Computed values

When L12 Pt<sub>3</sub>Fe (under biaxial strain of +1.6% in the (001) plane) is calculated with LDA (remark: not the ground state), the density of states within about 0.2 eV of the Fermi level is 1.285 states/eV per atom, the mean Fermi velocity is 2.950 10⁵ m/s, the spin polarisation near the Fermi level is -41.33 %, the largest spin moment on one atom is 3.008 μB, the orbital moment of the most magnetic element is 0.112 μB and the energy relative to the unstrained cell is 6.645 meV/atom. In the lab, unstrained Pt3Fe (Cu3Au type, Pm-3m) shows an ordered moment of 3.3 μB (for Fe, 0 K, saturation moment). When monoclinic C<sub>5</sub>H<sub>12</sub>N<sub>2</sub>S (P2<sub>1</sub>/c, monoclinic) (external pressure of 1 GPa) is calculated with MS0, the hole mass (harmonic mean over directions) is 3.296 m_e. When tetragonal Ga<sub>3</sub>Fe (P4<sub>2</sub>/mnm, tetragonal) (uniaxial strain ε = -0.75% along [100]) is calculated with r2SCAN, the hole mass (harmonic mean over directions) is 1.334 m_e, the energy relative to the unstrained cell is 0.504 meV/atom and the uniaxial stress, positive in tension is -1.333 GPa. We ran PBEsol on hexagonal NiCaSi<sub>2</sub> (P6<sub>3</sub>/mmc, hexagonal) (uniaxial strain ε = +1% along [0001]) and found that its density of states within about 0.2 eV of the Fermi level is 0.320 states/eV per atom, its energy relative to the unstrained cell is 0.510 meV/atom and its uniaxial stress, positive in tension is 0.967 GPa. When rhombohedral GaZn<sub>2</sub>Ca (R-3m, rhombohedral) (at the lattice parameters of CaCu<sub>2</sub>Ga) is calculated with r2SCAN, the density of states within about 0.2 eV of the Fermi level is 0.402 states/eV per atom, the mean Fermi velocity is 7.199 10⁵ m/s, the shear modulus (Hill average) is 30.60 GPa, the Young's modulus (Hill average) is 80.11 GPa, the elastic constant C11 is 158.3 GPa and the elastic constant C12 is 53.12 GPa. When monoclinic Ni<sub>8</sub>RhW<sub>2</sub> (C2/m, monoclinic) is calculated with r2SCAN, the volume is 11.6 Å³/atom. When cubic Ru<sub>3</sub>Ge (Pm-3m, cubic) is calculated with PBEsol, the theoretical band gap is 0.00 eV. When orthorhombic Al<sub>3</sub>Co<sub>2</sub>Fe<sub>7</sub> (Immm, orthorhombic) (Immm-ordered, unlike-pair fraction 33%) is calculated with EAM (force field), the energy relative to the Immm order with 67% unlike pairs is -21.71 meV/atom.